Simulation summary

According to MACE-MPA-0 (machine-learned potential), Be1 Mn1 Te2 (I-42d, No. 122) (remark: not the ground state; without LO-TO splitting) has a highest zone-center phonon frequency of 450 cm-1.
According to SevenNet-l3i5 (machine-learned potential), Co1 Si1 Ta1 (R-3m, No. 166) (remark: without LO-TO splitting) has a highest zone-center phonon frequency of 368 cm-1.
According to GGA-PBEsol, Ge1 Mn5 (P-62m, No. 189) (remark: without LO-TO splitting) has a highest zone-center phonon frequency of 307 cm-1.
According to PET-OMAD-S (machine-learned potential), Ge1 Nb1 Ru1 (P-6m2, No. 187) (remark: without LO-TO splitting) has a highest zone-center phonon frequency of 265 cm-1.
At the GGA-PBEsol level, Co4RuNi (P-6m2) (remark: without LO-TO splitting) shows a highest zone-center phonon frequency of 306 cm-1.
At the MACE-MPA-0 (machine-learned potential) level, Ru3Zn (Imm2) (remark: without LO-TO splitting) shows a highest zone-center phonon frequency of 197 cm-1.
According to MACE-MPA-0 (machine-learned potential), LaWO4 (Cmmm) (remark: without LO-TO splitting) has a highest zone-center phonon frequency of 781 cm-1.
At the GGA-PBEsol level, Zr6SiP2 (P-62m) (remark: without LO-TO splitting) shows a highest zone-center phonon frequency of 436 cm-1.
At the MACE-MPA-0 (machine-learned potential) level, Cd1 Ru3 Ta8 (P4/mmm, No. 123) (remark: without LO-TO splitting) shows a highest zone-center phonon frequency of 180 cm-1.
According to rVV10, C7H11NO4 (P21) (at 1 GPa) (remark: without LO-TO splitting) has a highest zone-center phonon frequency of 3465 cm-1.
According to N12, O6 Ru1 Sr1 Te1 (P312, No. 149) (remark: without LO-TO splitting) has a highest zone-center phonon frequency of 661 cm-1.
According to r2SCAN+D3(BJ), C₁₀H₄F₃NO₂S (P2₁/c, No. 14) (at 4 GPa) (remark: without LO-TO splitting) has a highest zone-center phonon frequency of 3322 cm-1.
According to PET-OMat-S (machine-learned potential), Ba2 Cd1 Zn7 (P-4m2, No. 115) (remark: doubtful: it relaxed to a cell whose proportions differ from the given one's by over 8%; without LO-TO splitting) has a highest zone-center phonon frequency of 146 cm-1.
At the MACE-MPA-0 (machine-learned potential) level, Al1 As3 Ga2 (Cmc2₁, No. 36) (Cmc21 order with 33% unlike pairs) (remark: without LO-TO splitting) shows a highest zone-center phonon frequency of 330 cm-1.
At the HSE level, Tl2WBr6 (Fm-3m) (remark: without LO-TO splitting) shows a highest zone-center phonon frequency of 307 cm-1.
According to SevenNet-0 (machine-learned potential), B1 F5 Sr1 (Pmn2₁, No. 31) (remark: without LO-TO splitting) has a highest zone-center phonon frequency of 1136 cm-1.